Simulation summary

1. bixbyite In2O3 in Ia-3, P on O's site, charge +2, spin 1/2, about C1 symmetry, nucleus: In with 4 O at 2.07 to 2.17 Å and 1 P at 2.36 Å, 2.36 Å from the atom with the most spin: r2SCAN on HSE06 geometries (remark: this charge is never the stable one; the isotropic part lacks core polarization) ¹¹⁵In isotropic hyperfine constant -101 MHz, anisotropic ¹¹⁵In hyperfine interaction constant b (A∥ = a + 2b) 4.83 MHz
2. ZB indium(III) phosphide, C-on-P substitution adjacent to a C-on-P substitution (CP–CP), charge +1, spin 1/2, about Cs symmetry, nucleus: In with 3 P at 2.55 to 2.60 Å, with the most spin, mean of 2 alike: r2SCAN on HSE06 geometries (remark: this charge is never the stable one; the isotropic part lacks core polarization; in a test radical the isotropic part was over 25% off the all-electron value) ¹¹⁵In isotropic hyperfine constant 974 MHz, anisotropic ¹¹⁵In hyperfine interaction constant b (A∥ = a + 2b) 50.9 MHz
3. indium gallium zinc oxide in P2/m, #10, Hf-on-In substitution adjacent to a Li-on-Zn substitution (HfIn–LiZn), Ga and Zn ordered in rows, charge +1, spin 1/2, on the In site with 6 O at a mean 2.19 Å, about C1 symmetry, nucleus: In with 6 O at 2.16 to 2.23 Å, 4.63 Å from the atom with the most spin: PBEsol on HSE06 geometries (remark: the isotropic part lacks core polarization) ¹¹⁵In isotropic hyperfine constant -21.3 MHz, anisotropic ¹¹⁵In hyperfine interaction constant b (A∥ = a + 2b) 0.64 MHz